Calculated properties

At the PBE0-D3(BJ)//ωB97X-D3(BJ) level, Mo(CF₃)Cl₅ → MoCl₅ + CF₃ (gas phase) (remark: not checked against measurements) shows a D_0 of 0.24 eV.
According to CCSD(T)//ωB97X-D3(BJ), the vapor-phase elimination of atomic Br from AsFBr₂ to give AsFBr (remark: not checked against measurements) has a D_0 of 2.65 eV.
At the r2SCAN-D4//ωB97X-D3(BJ) level, the gas-phase dissociation TaCl4(OEt) → TaCl3(OEt) + Cl (remark: not checked against measurements) shows a D_0 of 4.02 eV.
At the ωB97M-V//ωB97X-D3(BJ) level, the gas-phase dissociation WCp(CO)(NO) → WCp(CO) + NO (remark: not checked against measurements; far from the other functionals; a ground state's spin is unsure) shows a D_0 of 3.59 eV.
According to PBE0-D3(BJ)//ωB97X-D3(BJ), the vapor-phase elimination of atomic I from AlOI to give AlO (remark: not checked against measurements) has a D_0 of 2.93 eV.
According to r2SCAN-D4//ωB97X-D3(BJ), the gas-phase dissociation SiEt → Si + C2H5 (remark: not checked against measurements) has a D_0 of 2.62 eV.
At the B2GP-PLYP-D3(BJ)//ωB97X-D3(BJ) level, the vapor-phase elimination of atomic H from ReH₄ to give ReH₃ (remark: not checked against measurements; a ground state's spin is unsure) shows a D_0 of 2.80 eV.
At the r2SCAN-D4//ωB97X-D3(BJ) level, the gas-phase dissociation C2H4 → CH2 + CH2 (parent molecule: ethylene) (remark: not checked against measurements) shows a D_0 of 6.89 eV.
According to B2GP-PLYP-D3(BJ)//ωB97X-D3(BJ), the gas-phase dissociation SiMe3(vinyl) → SiMe2(vinyl) + CH3 (remark: not checked against measurements) has a D_0 of 3.79 eV.
At the r2SCAN-D4//ωB97X-D3(BJ) level, the gas-phase dissociation HfCl3(OSiMe3) → HfCl3 + OSiMe3 (remark: not checked against measurements) shows a D_0 of 6.02 eV.
At the r2SCAN-D4//ωB97X-D3(BJ) level, the gas-phase dissociation ZnH(NMe2) → Zn(NMe2) + H (remark: not checked against measurements) shows a D_0 of 3.40 eV.
At the r2SCAN-D4//ωB97X-D3(BJ) level, the gas-phase dissociation RuOCl4 → RuOCl3 + Cl (remark: not checked against measurements) shows a D_0 of 1.74 eV.
At the PBE0-D3(BJ)//ωB97X-D3(BJ) level, the gas-phase dissociation ZnH(SMe) → Zn(SMe) + H (remark: not checked against measurements) shows a D_0 of 3.16 eV.
At the PBE0-D3(BJ)//ωB97X-D3(BJ) level, Nb(SH)₄ → Nb(SH)₃ + SH (gas phase) (remark: not checked against measurements) shows a D_0 of 3.48 eV.
According to B2GP-PLYP-D3(BJ)//ωB97X-D3(BJ), the gas-phase dissociation HfH(vinyl)3 → HfH(vinyl)2 + C2H3 (remark: not checked against measurements) has a D_0 of 3.84 eV.
At the B2GP-PLYP-D3(BJ)//ωB97X-D3(BJ) level, the gas-phase dissociation W(C2Me2)(CO)4 → W(CO)4 + MeC≡CMe (C2Me2: 2-butyne) (remark: not checked against measurements) shows a D_0 of 2.52 eV.
According to r2SCAN-D4//ωB97X-D3(BJ), the gas-phase dissociation Nb(NtBu)Br → NbBr + NtBu (remark: not checked against measurements) has a D_0 of 5.29 eV.
According to r2SCAN-D4//ωB97X-D3(BJ), the gas-phase dissociation AlMe2(OMe) → AlMe2 + OCH3 (remark: not checked against measurements) has a D_0 of 4.71 eV.
At the ωB97M-V//ωB97X-D3(BJ) level, the vapor-phase elimination of atomic F from TaF₅(C₂H₄) to give TaF₄(C₂H₄) (remark: not checked against measurements) shows a D_0 of 5.72 eV.
According to PBE0-D3(BJ)//ωB97X-D3(BJ), the splitting of SiH(g) into atomic silicon and atomic hydrogen (remark: not checked against measurements) has a D_0 of 2.97 eV.
At the r2SCAN-D4//ωB97X-D3(BJ) level, In(OAc)₂ → In(OAc) + OAc (gas phase) (remark: not checked against measurements) shows a D_0 of 2.04 eV.
At the B2GP-PLYP-D3(BJ)//ωB97X-D3(BJ) level, the gas-phase dissociation SiH2(SiMe3) → SiH(SiMe3) + H (remark: not checked against measurements) shows a D_0 of 3.13 eV.
According to CCSD(T)//ωB97X-D3(BJ), the gas-phase dissociation ZrCl(OMe) → Zr(OMe) + Cl (remark: not checked against measurements; a ground state's spin is unsure) has a D_0 of 4.99 eV.
At the PBE0-D3(BJ)//ωB97X-D3(BJ) level, the vapor-phase elimination of atomic H from GaH₃(CO) to give GaH₂(CO) (remark: not checked against measurements) shows a D_0 of 2.93 eV.
At the CCSD(T)//ωB97X-D3(BJ) level, the vapor-phase elimination of atomic Cl from MoCl₅ to give MoCl₄ (remark: not checked against measurements; some of this molecule's thresholds have a large triples correction) shows a D_0 of 1.85 eV.
At the CCSD(T)//ωB97X-D3(BJ) level, the gas-phase dissociation MoCpCl → MoCp + Cl (remark: not checked against measurements) shows a D_0 of 5.40 eV.
According to B2GP-PLYP-D3(BJ)//ωB97X-D3(BJ), the gas-phase dissociation ZnMe2(NHMe2) → ZnMe(NHMe2) + CH3 (remark: not checked against measurements) has a D_0 of 3.10 eV.
At the r2SCAN-D4//ωB97X-D3(BJ) level, the gas-phase dissociation SbMe2(NCO) → SbMe2 + NCO (remark: not checked against measurements) shows a D_0 of 3.40 eV.
According to r2SCAN-D4//ωB97X-D3(BJ), the gas-phase dissociation CH2FCF2 → CH2=CF2 + F (parent molecule: 1,1,2-trifluoroethyl radical) (remark: not checked against measurements) has a D_0 of 2.16 eV.
At the CCSD(T)//ωB97X-D3(BJ) level, the gas-phase dissociation Si(NMe2)(OMe)2 → Si(NMe2)(OMe) + OCH3 (remark: not checked against measurements) shows a D_0 of 2.78 eV.
According to PBE0-D3(BJ)//ωB97X-D3(BJ), the gas-phase dissociation Ge(allyl)Me3 → GeMe3 + allyl (remark: not checked against measurements) has a D_0 of 2.66 eV.
According to r2SCAN-D4//ωB97X-D3(BJ), the vapor-phase elimination of atomic Cl from WCl₃(OH) to give WCl₂(OH) (remark: not checked against measurements) has a D_0 of 3.91 eV.